formula & symmetry & case & functional & remark & result \\
\hline
HfO$_{4}$Zr & Pc, monoclinic & Sr-H pair ($\mathrm{Sr_{Hf}}$–$\mathrm{H_{i}}$), an ordered alloy & r2SCAN meta-GGA & - & ε(-1/-3) − E$_{v}$ 3.22 eV \\
AlInP$_{2}$ & P$\bar{4}$m2, tetragonal & Mg replacing Al ($\mathrm{Mg_{Al}}$) & r2SCAN with HSE06 band edges & - & ε(0/-1) − E$_{v}$ 0.07 eV; E$_{c}$ − ε(0/-1) 2.20 eV \\
O$_{4}$TiZr & P2/c, monoclinic & Nb replacing Ti ($\mathrm{Nb_{Ti}}$) & HSE06 hybrid DFT & further charges may be stable & ε(+1/0) − E$_{v}$ 3.85 eV; E$_{c}$ − ε(+1/0) 0.89 eV \\
Ba$_{3}$F$_{3}$N & P2$_{1}$/m, monoclinic & C replacing N ($\mathrm{C_{N}}$) & HSE06 hybrid DFT & - & ε(+1/0) − E$_{v}$ 0.96 eV; E$_{c}$ − ε(+1/0) 1.32 eV; ε(0/-1) − E$_{v}$ 1.69 eV; E$_{c}$ − ε(0/-1) 0.58 eV \\
Ag$_{10}$S$_{11}$Si$_{3}$ & P$\bar{1}$, triclinic & S-site vacancy ($\mathrm{V_{S}}$), site 2i at 0.28 0.16 0.61 & r2SCAN with HSE06 band edges & further charges may be stable & ε(+2/0) − E$_{v}$ 0.52 eV; E$_{c}$ − ε(+2/0) 1.49 eV \\
AsCsSe$_{2}$ & Pbca, orthorhombic & interstitial H atom ($\mathrm{H_{i}}$) & HSE06 hybrid DFT & - & ε(+1/-1) − E$_{v}$ 0.99 eV; E$_{c}$ − ε(+1/-1) 1.01 eV \\
skutterudite IrP3 & Im-3 & Ge on P's site & HSE06 hybrid DFT & - & ε(0/-1) − E$_{v}$ 0.00 eV; E$_{c}$ − ε(0/-1) 0.72 eV \\
tetragonal O$_{2}$Zr & - & interstitial Mo atom ($\mathrm{Mo_{i}}$) & HSE06 hybrid DFT & - & ε(+6/+5) − E$_{v}$ 2.07 eV; E$_{c}$ − ε(+6/+5) 3.65 eV; ε(+5/+4) − E$_{v}$ 2.32 eV; E$_{c}$ − ε(+5/+4) 3.39 eV; ε(+4/+3) − E$_{v}$ 2.50 eV; E$_{c}$ − ε(+4/+3) 3.21 eV \\
Y6TeO12 & R-3 & interstitial Y & DD-RSH-CAM & - & ε(+3/+1) − E$_{v}$ 3.52 eV; E$_{c}$ − ε(+3/+1) 2.75 eV \\
CdSe$_{4}$Zn$_{3}$ & P$\bar{4}$m2, tetragonal & Se on the Cd site ($\mathrm{Se_{Cd}}$) & HSE06 hybrid DFT & further charges may be stable & ε(+2/+1) − E$_{v}$ 0.02 eV; E$_{c}$ − ε(+2/+1) 2.08 eV; ε(+1/0) − E$_{v}$ 0.44 eV; E$_{c}$ − ε(+1/0) 1.67 eV; ε(0/-2) − E$_{v}$ 1.76 eV; E$_{c}$ − ε(0/-2) 0.35 eV \\
Cd$_{2}$HgO$_{3}$ & R$\bar{3}$m, rhombohedral & interstitial H atom ($\mathrm{H_{i}}$) & r2SCAN with HSE06 band edges & - & ε(+1/0) − E$_{v}$ 1.30 eV; E$_{c}$ − ε(+1/0) 0.02 eV \\
Ba$_{2}$O$_{6}$SrW & R$\bar{3}$, rhombohedral & K replacing Ba ($\mathrm{K_{Ba}}$) & HSE06 hybrid DFT & - & ε(+1/-1) − E$_{v}$ 1.10 eV; E$_{c}$ − ε(+1/-1) 3.34 eV \\